Computed values

Within CCSD(T) with measured sublimation enthalpies, the reaction MoCp(CO)2(NO)(g) + 3/2 O2(g) → Mo(s) + HCN(g) + 6 CO(g) + 2 H2(g) is found to have a ΔrH(298 K) of -3.51 eV.